First-principles data

formula; symmetry; case; theory; remark; result
a-In–Ga–Zn–O with cation ratio In:Ga:Zn = 4:2:3; -; "Ga atom (bonded to 4 O; 3.61 Å from the defect) at interstitial H (charge -1; as H on metal; nearest metals In at 1.8 Å, In at 2.2 Å, Zn at 2.4 Å, In at 2.5 Å and In at 3.1 Å)"; HSE06 on r2SCAN geometries; "such values missed their lab check; a learned potential made the glass; usually not the lowest form at this charge"; ⁷¹Ga quadrupolar coupling constant C_Q 16.0 MHz
atomic O adsorbed on bare MgO(100); -; coverage 0.71 per nm²; r2SCAN+rVV10; not checked against measurements; "adsorption energy, defined as E(adsorbate/surface) − E(surface) − E(free adsorbate) -2.17 eV; Ead referenced to 0.5 O₂ 0.66 eV"
the reaction MoH2* → MoH* + H* on Mo(111); -; -; RPBE//rev-vdW-DF2; this method puts whole depositions too far uphill; ΔEr (each adsorbed species calculated separately) 0.11 eV
hcp Ru(11-21) with a flat, clean surface; -; primitive surface cell; LAK + Boltzmann transport; the same calculation in r2SCAN missed its lab check; "non-specularity 1 − p of electron scattering (0 if specular) 0.659; surface-scattering contribution to the resistivity–thickness product per surface, thick-film limit, averaged over current directions 5.68 μΩ cm nm; resistivity increase due to surface scattering times film thickness, per surface, for thick films carrying current along [1-100] 7.31 μΩ cm nm; resistivity increase due to surface scattering times film thickness, per surface, for thick films carrying current along [11-2-6] 4.05 μΩ cm nm; 1 - p, unrelaxed (0 for a specular surface) 0.641; Δρ·d per surface, thick-film limit, p = 0 8.62 μΩ cm nm"
Lu-doped monoclinic ZrO₂ (P21/c) with Lu on 6.25% of cation sites and charge-compensating vacancies on 1.56% of O sites; -; stress-free, one quasi-random Zr30Lu2O63 cell; LDA; not checked against measurements; relative energy with respect to the ferroelectric Pca2_1 phase -34.4 meV per formula unit
clean C54-TiSi₂(001) slab; -; "surface Ti atom (bonded to H and 8 Si; level with the adsorbate-free surface's top heavy atom) beside reacted SiHMe3 (split into C3H9Si (on Si and Ti) and H (on Si and Ti)), coverage 0.64 per nm²"; r2SCAN on r2SCAN+rVV10 geometries; "the thin slab distorts; the surface is metastable, as it has a lower form; other products may be lower"; "Ti Bader charge (ground state) 1.24 e; final-state Bader charge of Ti, including the core-hole charge 0.84 e"
the aqueous oxidation of the Si-Ge bond of SiH2(GeH3)-GeH3 (a cluster model of SiGe) by H2O2 with HF; -; 3 further explicit waters, etchant at 1 mol/L, its parts already together, one-step oxidation; ωB97M-V/C-PCM//B3LYP-D4; "this method missed its lab check; ωB97M-V's barriers for Ge and SiGe are far above those from measured etch rates"; "Gibbs free energy of activation ΔG‡ at 25 °C for the greatest climb from the reactants or any previously reached minimum 140.2 kJ mol⁻¹; log₁₀(k_TST/s⁻¹) per bond (25 °C, [preassociated etchant] = 1 M) -11.8"
amorphous Ga-Zn mixed oxide with a molar Ga-to-Zn ratio of 1:5; -; Zn atom (bonded to 4 O at 1.94 to 2.01 Å), defect-free, quenched sample 1; r²SCAN; "such values missed their lab check; a learned potential made the glass"; "⁶⁷Zn C_Q 21.4 MHz; quadrupolar asymmetry 0.68"
gas-phase reaction MoCl5I → MoCl5 + I; -; -; a collision-limit estimate on PBE0-D3(BJ); "not checked against measurements; at the collision or kT/h limit"; common logarithm of an upper bound on the high-pressure-limit rate constant in s⁻¹ at 200 °C 13.0
SiO2 on the polar faces of GaN; -; "Si atom (bonded to 3 O at 1.63 to 1.65 Å; 1.4 Å from the defect's centre; 3.6 Å into the amorphous SiO2 from the interface at the Ga face (0001) of GaN) at an O vacancy (charge 0; 3.6 Å into the amorphous SiO2 from the interface at the Ga face (0001) of GaN) in a stack"; HSE06; one small model of the interface; ground-state IAO charge of Si 1.37 e
beta-gallium oxide; No. 12; Pt_Ga center, octahedral Ga site, charge +1, no free-carrier scattering, 1e20 defects/cm³, averaged over directions; PBEsol (partly with r2SCAN force constants) + T-matrix and Boltzmann transport; "the same calculation in r2SCAN missed its lab check on dopants that give free carriers; the defect's scattering is probably a little low"; "κph at T = 200 K 23.7 W/mK; κph at T = 400 K 11.2 W/mK; κph at T = 600 K 7.44 W/mK"
amorphous SiOCN with 11 at.% H (Si₄₀O₄₀N₁₈C₁₀H₁₄ model); -; reaction Si-C + H2 → Si-H + H-C of one molecule with one Si-C bond, at one 1.98 Å bond picked for a low product, with the attacked Si bonded to 3 O and 1 C, and the leaving C to 2 H and 2 Si at angles of 101°, 102° and 140° to the bond; rev-vdW-DF2 on r2SCAN+rVV10 geometries; "the same calculation in r2SCAN+rVV10 missed its lab check on reaction energies; the glass is a bond-switching model"; reaction energy relative to the gas-phase molecule and the pristine glass (negative = exothermic) -1.68 eV
zinc-blende AlP; F-43m; Ti on Al's site, charge +1; r²SCAN; -; "interatomic separation r(Ti-P) for the 4 P atoms closest to Ti 2.39 Å; Ti–P stretching force constant for the 4 nearest P neighbors 8.1 eV/Å²"
breaking of the Si-O bond in a cluster model of SiO₂, Si(OSiH₃)₂(OH)-OSiH₃, by aqueous H₂O₂ along a pathway that preserves the latter's O-O bond; -; 3 further explicit waters, etchant at 1 mol/L, associative path; ωB97M-V/SMD//B3LYP-D4; "this method missed its lab check; in ωB97M-V/SMD it lies below a neighboring minimum, so is no barrier from that side"; ΔG_TS1 referenced to the separate reactants (Si–O bond making and H transfer, T = 25 °C) 73.6 kJ mol⁻¹
gas-phase dissociative electron attachment e⁻ + TiMeF3 → TiMeF2⁻ + F; -; -; r2SCAN-D4//ωB97X-D3(BJ); "not checked against measurements; a ground state's spin is unsure"; minimum energy thermochemically required for the reaction at 0 K 5.56 eV
P42/nmc tetragonal ZrO₂ containing 25% germanium on the metal sites; -; stress-free, one quasi-random Zr24Ge8O64 cell; LDA; "not checked against measurements; the tetragonal cell is distorted, and is tetragonal only on average"; average high-frequency dielectric constant ε∞ 5.27
short-circuited Mo(110)/Hf₀.₅Zr₀.₅O₂(001)/Mo(110) capacitor with a polar Pca2_1 film; -; 10 cation planes thick, ordered alloy, bcc Mo strained to fit the film, abrupt single-domain model, polarization counted from cubic fluorite; r2SCAN+rVV10; not checked against measurements; bulk-normalized out-of-plane polarization at the film's midplane 98 %
tungsten disilicide (WSi₂); No. 139; Ta diffusing interstitially; r²SCAN; -; "Ta magnetic moment at the saddle point 0.0 Bohr magnetons; relaxation volume ΔV_rel at the transition state 32.0 Å^3; shortest Ta–Si separation in the transition-state geometry 2.27 Å; shortest Ta–W separation in the transition-state geometry 2.52 Å"
otherwise H-covered 4H-SiC(0001) with bilayer steps; -; "reaction C2H2(g) → C2H2* (addition to dangling bonds; one C atom bonds to the bare site) at a bare C atom at a step's edge, a neighbouring C bears H, 2.62 nm² cell"; ωB97M-V//r2SCAN+rVV10; r2SCAN+rVV10 missed its lab check on barriers; "forward reaction barrier from the adsorbed state 0.45 eV; transition-state energy relative to the separated reactants 0.21 eV; activation energy of the reverse reaction 1.10 eV; ΔE‡_overall, largest rise from any state to a subsequent one 0.45 eV"
shorted capacitor of polar (Pca21) Hf0.5Zr0.5O2 (001) on Ti-ended TiN(111) and under W(110); -; 8 cation planes thick, ordered alloy, rock-salt TiN and bcc W strained to fit the film, abrupt single-domain model, polarization counted from cubic fluorite, at the top electrode; LDA on r2SCAN+rVV10 geometries; "the same calculation in r2SCAN+rVV10 missed its lab check; includes any change in the interface's bonding"; n-type Schottky barrier for P away from the electrode relative to P toward it -0.48 eV
bare Rh(111); -; "surface Rh atom (bonded to 9 Rh, and to P of the adsorbate; 0.1 Å above the adsorbate-free surface's top heavy atom) beside reacted PH3 (split into HP (on Rh) and 2 × H (on Rh)), coverage 1.01 per nm²"; r2SCAN+rVV10; other products may be lower; "smallest bonded Rh–Rh distance 2.61 Å; length of the longest rhodium–rhodium bond 2.80 Å; d(Rh–P_ads) 2.20 Å"
a-In–Ga–Zn–O with cation ratio In:Ga:Zn = 3:1:2; -; 96 O atoms, defect-free, quenched sample 5; LAK on r2SCAN geometries; "such values missed their lab check; a learned potential made the glass"; "site-averaged absolute value of C_Q for ¹⁷O (all O sites) 3.26 MHz; mean absolute ¹⁷O C_Q of the 45 OM3 sites (M = metal) 4.36 MHz; mean absolute ¹⁷O C_Q of the 51 OM4 sites (M = metal) 2.28 MHz"
ferroelectric lithium niobate; -; W_Li center; HSE06; -; "nearest-neighbour W–O distance, charge state -1 2.10 Å; distance of the W atom from the lattice site, charge -1 0.41 Å"
P2O5-SiO2 glass with an atomic ratio Si:P of 8:1 (model composition Si₃₂P₄O₇₄); -; reaction Si-O + HBr → Si-Br + H-O of one molecule with one Si-O bond, at one 1.62 Å bond picked as typical, with the attacked Si bonded to 4 O, and the leaving O to 2 Si at an angle of 148° to the bond; r2SCAN on r2SCAN+rVV10 geometries; "the same calculation in r2SCAN+rVV10 missed its lab check on reaction energies; the glass is a bond-switching model"; reaction energy relative to the gas-phase molecule and the pristine glass (negative = exothermic) 1.56 eV